Calculated properties

Task: estimate the transition-state theory on RPBE with r²SCAN+rVV10's prefactor result for one W adatom on the Au(111) surface biaxially compressed by 3% (remark: not checked against measurements; the adatom is metastable, as it's lower once it enters or rearranges the surface; the prefactor is assumed, and may be tenfold off).
Answer: adatom-surface atom exchange rate per path at 25 °C 4.7e+09 s⁻¹, adatom-surface atom exchange rate per path at 100 °C 1.6e+10 s⁻¹ and adatom-surface atom exchange rate per path at 250 °C 6.1e+10 s⁻¹

Task: estimate the r²SCAN on HSE06 geometries result for the Ba–Cu complex (Ba(Hf)–Cu(i)) in baddeleyite-type HfO2 (charge +1, spin 1, about C1 symmetry, nucleus: Cu with 4 O at 1.90 to 1.93 Å and 2 Hf at 2.55 to 2.56 Å, part of the defect and with the most spin) (remark: transition-metal guests' couplings missed their lab check; the orbital term is left out, and may be large).
Answer: axial hyperfine parameter b of copper-63 (A∥ = a_iso + 2b) -111 MHz

Task: estimate the rev-vdW-DF2 result for solid C6H12BNO3 (SMILES C1C[N+]23CCO[B-]2(O1)OCC3) (molecular crystal, space group Pca21, 4 formula units per primitive cell) (remark: this method missed its lab check on differences between like compounds; the molecule's bonding changes as it leaves the crystal; this functional's sublimation energies depend on the pseudopotentials).
Answer: electronic sublimation energy (no vibrational corrections) 124.3 kJ/mol, latent heat of sublimation at 298 K 117.4 kJ/mol, cohesive energy of the crystal relative to unrelaxed molecules 132.3 kJ/mol and monomer relaxation energy E(optimized) − E(crystal geometry) -8.0 kJ/mol

Q: What does transition-state theory on rev-vdW-DF2//r²SCAN+rVV10 give for the reaction O-W(NtBu)2(NMe2)* + NH3 → O-W(NtBu)2(NH2)* + HNMe2 (co-reactant's ligand exchange; following O-H* + W(NtBu)2(NMe2)2 → O-W(NtBu)2(NMe2)* + HNMe2; the grafted W is bonded to one O of the surface) on α-cristobalite SiO2(101) with a single-silanol density of 4.9 nm⁻² (in-plane supercell area of 1.63 nm²) (remark: r2SCAN+rVV10 missed its lab check on barriers; a higher saddle may lie on the way; the products lie above the transition state)?
A: The log10(k/s⁻¹) from the adsorbed state at 300 °C is 3.2 and the log10(k/s⁻¹) from the adsorbed state at 400 °C is 4.3.

Task: estimate the r²SCAN-D4//ωB97X-D3(BJ) result for the reactant complex of the gas-phase oxidative addition IrCp(CO) + HBr → IrHCpBr(CO) (multiplicity = 3) (remark: not checked against measurements; strong spin-orbit coupling is left out).
Answer: H − H(separated reactants) at 298 K -44.6 kJ/mol

Q: What does HISS give for O interstitial near the amorphous Al2O3/amorphous InGa3Zn2O8 interface (4.4 Å past interface 1 into the amorphous InGa3Zn2O8, for q = +2 bound to 1 In + 2 O, for q = -2 bound to 1 Ga + 1 In + 1 Zn) (remark: one site in one model; its depth differs with its charge; the same calculation in HSE06 missed its lab check)?
A: The defect effective U parameter centered on charge state +1 is 0.26 eV.

Q: What does PBEsol on HSE06 geometries give for the Al–Mg complex (Al(Si)–Mg(Si)) in 4H-SiC (4H polytype, charge 0, spin 3/2, on the hexagonal site of Si and the quasi-cubic site of Si, about Cs symmetry, nucleus: Mg with 4 C at 2.10 to 2.13 Å, part of the defect, 2.1 Å from the atom with the most spin) (remark: the isotropic part lacks core polarization)?
A: The isotropic hyperfine constant a(²⁵Mg) is 2.48 MHz and the anisotropic ²⁵Mg hyperfine coupling constant b (A∥ = a + 2b) is -0.35 MHz.

Q: What does HISS give for F on O's site in amorphous In-Ga-Zn oxide (In:Ga:Zn = 2:1:1) (at an O site originally bonded to Ga at 1.86 Å, Ga at 1.88 Å, Zn at 2.10 Å, In at 2.14 Å, Fermi level at the conduction band minimum, against ½F2 and ½O2) (remark: a learned potential made the glass; not checked against measurements; one site in one model; includes a lasting rearrangement of the glass)?
A: The formation energy in charge state +1 is 0.16 eV.

Task: estimate the hybrid DFT (HSE06) result for a Zr atom (bonded to 6 O at 1.94 to 2.64 Å; 4.2 Å from the defect's centre; 4.7 Å into the amorphous Hf0.5Zr0.5O2 from the SiO2/Hf0.5Zr0.5O2 interface nearest the channel's upper face) at interstitial H (charge +1; 1.4 Å into the amorphous Hf0.5Zr0.5O2 from the SiO2/Hf0.5Zr0.5O2 interface nearest the channel's lower face) in a stack of Hf0.5Zr0.5O2/SiO2 on Si(001) (remark: one small model of the interface).
Answer: q_Zr (IAO, ground state) 1.61 e

Task: estimate the DFT (r2SCAN) result for a Hf dopant on a Si site (Hf(Si)) in Mo3Si (space group Pm-3n, no. 223).
Answer: Bader charge on Hf 1.16 e, local magnetic moment on Hf 0 μ_B, relaxation volume ΔV_rel 10.1 Å3 and nearest Hf–Mo separation 2.80 angstrom

Task: estimate the PBEsol on r²SCAN geometries result for In on Si's site in Ti5Si3 (space group P63/mcm) (remark: not checked against measurements).
Answer: defect formation energy of dissolved In, chemical potentials fixed by bulk In and bulk Si 2.36 eV

Task: estimate the HSE06 on r²SCAN geometries result for SiGe:Mg (F-43m, [Mg] = 1.5×10²¹ cm⁻³, 6.25% of the Si sublattice) (periodically doped ordered alloy, neutral impurities, r2SCAN cell parameters from before doping, excluding SOC) (remark: not checked against measurements; its carriers are neither clearly free nor bound; the valence band edge is ill-defined).
Answer: ΔE_VBM (doped − undoped, lowest sublevel, minority spin) -0.645 eV, spectral weight of the lowest-lying minority-spin level derived from the valence-band edge 33 %, doping-induced energy shift of the second-lowest VBM sublevel, minority spin 0.710 eV and minority-spin spectral weight carried by the second-lowest level arising from the splitting of the valence band maximum (VBM) 63 %

Q: What does HSE06 on r²SCAN geometries give for the Te vacancy at the Te core of the 30° Shockley partial in CdTe (space group F-43m) (Burgers vector 1/6⟨112⟩, line along ⟨110⟩, glide plane (111), lowest core structure found, one defect per 18.5 Å of line) (remark: the same calculation in r2SCAN missed its lab check in Si; includes the potential of a charged line, which depends on the cell)?
A: The defect–dislocation binding energy for q = +2, positive for attraction is 1.71 eV.

Task: estimate the RPBE ΔSCF on r²SCAN+rVV10 geometries result for a Cl atom (bonded to Si of the surface; one of 2 alike) of intact adsorbed InCl3 on clean NiSi(010) surface (indexed in Pnma with b as the shortest axis) (coverage 0.89 × 10¹⁴ cm⁻²) (remark: its lab check passed, but had no case like this; the thin slab distorts; the surface is metastable, as it has a lower form; partly dissociated, with a bond stretched by over 18%; at best metastable, as a reacted form is lower).
Answer: Cl 2p3/2 core-level binding energy (CLBE, Fermi-level reference, aligned to one measured peak) 198.89 eV

Q: What does HSE06//r²SCAN+rVV10 give for the reaction NH2(surface) + HCl(g) → Cl(surface) + NH3(g) on GaN(10-10), with one NH2 on each top Ga and one H on each top N, after replacing 1.0 NH2 per nm² by Cl (0.99 nm² cell) (remark: not checked against measurements)?
A: The cumulative average reaction energy up to this coverage, starting from zero is -1.15 eV.

Task: estimate the ωB97M-V/SMD//B3LYP-D4 result for the aqueous reaction of H3PO4 with SiF3–NHSi(OH)3 (a molecular model of silicon nitride) to cleave the Si–N linkage (extra explicit waters: 3, etchant: 1 M, mechanism: associative) (remark: this method missed its lab check; another path, with a much lower barrier, may be taken instead; ωB97M-V's Si-N barriers are far below those from measured etch rates).
Answer: Gibbs free energy barrier at 25 °C (largest rise from the reactants or any preceding minimum) 34.3 kJ/mol and log₁₀(k_TST/s⁻¹) per bond (25 °C, [etchant] = 1 M) 6.8